Compound  Space group  Functional  Result  measured
Ir5 Ta1 Zn2  I4/mmm, tetragonal  PBEsol  magnetic moment 0.0 μB per atom  -
BaAl2O4  P63/mcm  HSE06  calculated Eg 5.9 eV  BaAl2O4 (P63): band gap = 5.8 eV (approximate)
Cl3 La3 O6 W1  P63/m, hexagonal  r2SCAN+rVV10  elastic shear modulus 56 GPa; modulus of elasticity 142 GPa  -
C5 Hf5 N5 Sc2 Zr3  P2/c, monoclinic  r²SCAN  formation enthalpy -1.6 eV per atom  -